{"compound": "Co_6 cluster on uncovered β-Mo₂N(001)", "system": "lowest form found, unreacted with the surface", "method": "r2SCAN+rVV10", "remark": "this method missed its lab check; the slab's magnetism may be an artefact; a cluster changed between flat and heaped in this method; the flat form isn't level; the reference is hcp Co, though this method puts fcc lower", "ΔE per atom relative to bulk metal [eV]": 0.84}
{"compound": "low-density a-InGaZnO₄ model with ρ = 4.75 g·cm⁻³", "system": "O atom (bonded to 1 In and 2 Ga; 3.45 Å from the defect) at interstitial H (charge -1; as a hydroxyl; nearest metals In at 2.5 Å, Zn at 2.5 Å, In at 2.8 Å, Ga at 2.9 Å and In at 3.0 Å)", "method": "LAK on r2SCAN geometries", "remark": "such values missed their lab check; a learned potential made the glass; metals trap two of the electrons, and in HSE06 such forms are almost never as stable as charge +1", "electric quadrupole coupling constant C_Q of the O-17 nucleus [MHz]": 4.84}
{"compound": "the reaction N2* → 2 N* on Co/Si-terminated CoSi(100) precovered with 9.4 SiCl per nm²", "system": "1.17 nm² cell", "method": "r2SCAN+rVV10//rev-vdW-DF2", "remark": "not checked against measurements; the slab's lower magnetic state isn't used", "reaction energy with each species adsorbed separately [eV]": 1.23}
{"compound": "polar orthorhombic (Pca21) ZrO2 with Ba on 6.25% of the cation sites and compensating vacancies on 3.12% of the O sites", "system": "stress-free, one quasi-random Zr30Ba2O62 cell", "method": "LDA", "mean strain-clamped static permittivity, electronic plus ionic": 25.4, "static relative permittivity εr along the long axis a at constant strain": 22.3, "constant-strain static dielectric constant, b-axis component": 25.6, "low-frequency dielectric constant along [001], the polar axis, at constant strain": 28.2}
{"compound": "Cu(100) with a terrace Br density of 1.0 per nm²", "system": "etch step *CuBr + *Br → CuBr2(g) (the Cu is an adatom, and takes Br from the terrace), 1.01 nm² cell", "method": "r2SCAN+rVV10", "remark": "not checked against measurements; a higher saddle may lie on the way; the open-shell product is less sure", "Ea,overall (largest rise from any state to a later one, incl. desorption) [eV]": 4.04}
{"compound": "clean Ru(0001)", "system": "reaction Ru(chd)(CO)3 → Ru(chd)(CO)2* + CO* (Ru(chd)(CO)3 = tricarbonyl(1,3-cyclohexadiene)ruthenium) at a full inhibitor layer of bis(dimethylamino)dimethylsilane (bound by SiMe2(NMe2)2 → SiC6H17N2* + ½ H2; 1.9 per nm²), less one molecule per cell,, 1.57 nm² cell, gas at 10 Pa", "method": "transition-state theory on rev-vdW-DF2//r2SCAN+rVV10", "remark": "not checked against measurements; an unconfirmed saddle; the product can fall back, so it assumes a further step that takes 1 s; with estimated vibrations", "common logarithm of the net per-site reaction rate in s⁻¹ at 150 °C, competition from other reactions ignored": 3.0, "common logarithm of the net per-site reaction rate in s⁻¹ at 250 °C, competition from other reactions ignored": 2.7, "common logarithm of the net per-site reaction rate in s⁻¹ at 350 °C, competition from other reactions ignored": 2.5}
{"compound": "clean W(110)", "system": "full inhibitor layer of butanethiol (bound by BuSH → C4H9* + S* + ½ H2), 1.48 nm² cell, 2.7 molecules per nm²", "method": "r2SCAN+rVV10", "remark": "the first product reacted further; this form may be reached only by further steps", "average C-W distance in the surface bonds [Å]": 2.43, "mean charge of a molecule's largest adsorbed fragment from Bader analysis [e]": -0.54, "change in the cell's dipole moment from the uninhibited surface (positive if its positive end points outward) [e Å]": 1.30}
{"compound": "amorphous 1:3:2 indium-gallium-zinc oxide", "system": "Ga atom (bonded to 5 O; 3.83 Å from the defect) at interstitial H (charge -1; as H on metal; nearest metals Zn at 1.7 Å, Zn at 1.7 Å, Zn at 2.4 Å, Zn at 3.1 Å and In at 3.1 Å)", "method": "LAK on r2SCAN geometries", "remark": "such values missed their lab check; a learned potential made the glass; usually not the lowest form at this charge", "⁷¹Ga quadrupole coupling constant (C_Q) [MHz]": -23.4}
{"compound": "reaction Co(Me-amd)2(g) + 4 SiH2I2(g) → CoSi2(s) + 2 CH3NC(CH3)NCH2(g) + 2 SiI4(g) + 5 H2(g)", "system": "Me-amd: N,N'-dimethylacetamidinate", "method": "ωB97M-V with measured sublimation enthalpies and rev-vdW-DF2's formation energy of the solid", "remark": "this method missed its lab check", "enthalpy of reaction at 298 K [eV]": -0.09}
{"compound": "W monomer on Mo(100)", "method": "transition-state theory on PBEsol", "remark": "the same calculation in r2SCAN+rVV10 missed its lab check on barriers", "single-path hopping rate in the most favourable direction at 25 °C [s⁻¹]": 1.4e-28, "single-path hopping rate in the most favourable direction at 100 °C [s⁻¹]": 1.8e-20, "single-path hopping rate in the most favourable direction at 250 °C [s⁻¹]": 3e-11, "single-path hopping rate in the most favourable direction at 400 °C [s⁻¹]": 4e-06}
{"compound": "initially bare TiN(111), ending in Ti, after replacing 3.2 N per nm² by 3 Cl each", "system": "reaction N(surface) + 3/2 Cl2(g) → 3 Cl(surface) + 1/2 N2(g), 0.93 nm² cell", "method": "rev-vdW-DF2//r2SCAN+rVV10", "remark": "not checked against measurements; its electronic state is in doubt; r2SCAN+rVV10's magnetism here may be an artefact", "coverage-averaged reaction energy, 0 → this coverage [eV]": -7.38}
{"compound": "Si", "system": "Fe in an interstitial position (Feᵢ), charge +1, 3 unpaired electrons, no free-carrier scattering", "method": "HSE06 (partly with r2SCAN force constants) + T-matrix and Boltzmann transport", "remark": "the same calculation in r2SCAN missed its lab check on dopants that give free carriers; leaves out scattering by the defect's spin or reorientation; rough, as its electronic state depends on the k-points", "κL at 300 K with 1 × 10¹⁷ defects/cm³ [W m-1 K-1]": 173, "lattice thermal conductivity (LTC) with 1 × 10^18 defects/cm^3 at T = 300 K [W m-1 K-1]": 169, "κL at 300 K with 1 × 10¹⁹ defects/cm³ [W m-1 K-1]": 144, "lattice contribution to the thermal conductivity at 300 K with 1 × 10²⁰ defects per cm³ [W m-1 K-1]": 84.2, "phononic thermal conductivity at 300 K with 1 × 10²¹ defects per cubic centimetre [W m-1 K-1]": 33.5}
{"compound": "tetragonal WSi₂", "space_group": "#139", "system": "O in an interstitial position (Oᵢ)", "method": "r2SCAN", "relaxation volume in a 225-site supercell [Å^3]": 10.9, "minimum interatomic distance between the defect atom and Si [Å]": 1.80, "QTAIM charge of the O defect atom [e]": -1.68}
{"compound": "V_O with added N near the a-SiO₂/a-InGaZnO₄ interface (model 2)", "system": "1.2 Å into the amorphous InGaZnO4 from interface 1", "method": "HSE06", "remark": "one site in one model; a metastable level; an unsure charge correction; this method missed its lab check", "(+3/+2) charge transition level above the a-InGaZnO₄ VBM [eV]": 1.16}
{"compound": "NH3 adsorbed on α-cristobalite SiO2(101) with 4.9 F per nm²", "system": "coverage 0.61 per nm², intact", "method": "ωB97M-V//r2SCAN+rVV10", "remark": "not checked against measurements", "E_ads (negative for stable adsorption) [eV]": -0.33}
{"compound": "gaseous MoPhCl5", "system": "name: pentachloro(phenyl)molybdenum", "method": "ωB97M-V without VV10//ωB97X-D3(BJ)", "μ_tot [D]": 3.07}